{"compound": "monoclinic Cs₂Cu₂ZrTe₄", "space_group": "C2, monoclinic", "method": "DFT-PBEsol", "remark": "doubtful: it relaxed to a cell whose proportions differ from the given one's by over 8%", "ΔE relative to the C222 ordered structure (100% unlike pairs) [meV per atom]": 119.7}